bare TiN(100) vs. a-SiO$_{2}$, σ(OH) = 4.1 nm⁻², initial uptake of (2,4-dimethylpentadienyl)(ethylcyclopentadienyl)ruthenium after the inhibitor trimethoxy(propyl)silane (100 Pa; a layer with a one-molecule gap in each cell wherever it stays), precursor gas at 10 Pa | transition-state theory on optB88-vdW//r2SCAN+rVV10 (no better than guessing on published processes) (remark: r2SCAN+rVV10 missed its lab check on sticking probabilities; first steps on ideal surfaces, not a film's selectivity; one patch of a glass that a learned potential made; the limits are for a further step that takes 1 s or no time; the slab has a lower form; this approach missed its lab check on selectivity; uptake on SiO2 is rough; uptake on TiN(100) may be too high) | lower end of the estimated range of log10 of the TiN(100) versus SiO$_{2}$ uptake-rate ratio at 250 °C 3.6 | lower end of the estimated range of log10 of the TiN(100) versus SiO$_{2}$ uptake-rate ratio at 350 °C 0.0 | log10(r_TiN(100)/r_SiO$_{2}$) upper bound (250 °C) 5.4 | log10(r_TiN(100)/r_SiO$_{2}$) upper bound (350 °C) 3.5